transition-state theory on r2SCAN+rVV10 gives the reaction Ru(PhEt)(Et-chd) → Ru(PhEt)* + Et-chd (Ru(PhEt)(Et-chd) = (1-ethyl-1,4-cyclohexadiene)(ethylbenzene)ruthenium) at a full inhibitor layer of acetic acid (bound by AcOH + OH* → C2H3O2* + H2O; 3.4 per nm²), less one molecule per cell, on amorphous SiO2 with 4.1 OH per nm² (1.45 nm² cell, gas at 10 Pa) (remark: not checked against measurements; crowded by its periodic images; from a constrained structure, not a true saddle; one patch of a glass that a learned potential made; the constraint may raise the top; the slab has a lower form; the true top may be higher; with estimated vibrations) an activation energy for reaction out of the adsorbed state from the Arrhenius equation at 250 °C of 2.47 eV, a log10 of the prefactor of the reaction from the adsorbed state in s⁻¹ at 250 °C of 13.1 and a log10 k_fwd (k_fwd in s⁻¹, adsorbed reactant) at 250 °C of -10.7.